Na2CaZrO4 (P-1, No. 2) by DFT (PBEsol) (remark: doubtful) → electron effective mass m* 1.34 m_0
GaB3N2P2 (Pmm2) by DFT-LDA → electron effective mass m* 0.50 m_0
Mg2SiGeO6 (Cm), +3.38% shear strain between [010] and [100] by DFT (PBEsol) → electron effective mass m* 0.37 m_0
Bi2GaInS6 (P-6m2, No. 187), +3% [0001] uniaxial strain by GLLB-SC → electron effective mass m* 0.94 m_0
potassium triselenide (Cmc21, No. 36) by DFT (PBE) → electron effective mass m* 0.53 m_0
MgSn2TeO6 (Fm-3m, No. 225) by DFT (PBEsol) → electron effective mass m* 0.49 m_0
Mg2SSe (P3m1), at 2 GPa by BLYP → electron effective mass m* 0.23 m_0
ordered Ga0.5Al0.5As (P3m1, No. 156), in the unit cell of GaAlP2 by DFT-LDA → electron effective mass m* 0.29 m_0
NaTlF4 (R-3m, No. 166) by DFT (PBE) → electron effective mass m* 0.62 m_0
Ga6TeSe2S3, sheet, +1.6% uniaxial strain along a shortest lattice vector by DFT (PBEsol) → electron effective mass m* 0.18 m_0
beta-gallium(III) nitride, +1.5% [001] uniaxial strain by r2SCAN+D3(BJ) → electron effective mass m* 0.17 m_0; vs lab value: unstrained GaN (zincblende, F-43m): electron mass 0.15 m_e (band edge)
LuYIn2O6 (Imm2, No. 44) by r2SCAN meta-GGA → electron effective mass m* 0.38 m_0
BaCaTi2O6 (R3m, No. 160) by DFT (PBE) → electron effective mass m* 1.32 m_0
NaBiO2 (P21/m, No. 11) by DFT (PBEsol) → electron effective mass m* 0.44 m_0
Ca2TiPbO6 (P4/mmm, No. 123) by TPSS → electron effective mass m* 0.22 m_0
ordered AlP0.2As0.8 (Cm, No. 8), in the unit cell of Ga5PAs4 by DFT (PBEsol) (remark: doubtful) → electron effective mass m* 0.31 m_0
yttrium(III) chloride (P63/m, No. 176), pressure: 3 GPa by DFT (PBEsol) → electron effective mass m* 0.92 m_0
lithium iron(III) pyrophosphate (P21, No. 4), -1% [001] uniaxial strain by DFT (PBE) (remark: not the ground state; doubtful) → electron effective mass m* 7.89 m_0
Mg3Cd3SeTe5 (P3m1, No. 156), ε_biax = +3.6% in the (10-10) plane, all other strains zero by DFT (PBEsol) → electron effective mass m* 0.10 m_0
ordered W0.75Mo0.25Se2 (Imm2, No. 44), ε_biax = +1% in the (001) plane, all other strains zero by PBE+D3(BJ) (remark: doubtful) → electron effective mass m* 0.51 m_0
GeSi2N4 (P21/m) by GFN1-xTB (tight binding) → electron effective mass m* 0.98 m_0
LaBiAl2O6 (R32) by r2SCAN meta-GGA → electron effective mass m* 0.34 m_0
In2GaAlO6 (Cm, No. 8), (100) biaxial strain, ε = -3.6% by DFT (PBEsol) → electron effective mass m* 0.24 m_0
La3YO6 (Pm, No. 6), (001) biaxial strain, ε = -0.5% by r2SCAN meta-GGA → electron effective mass m* 1.25 m_0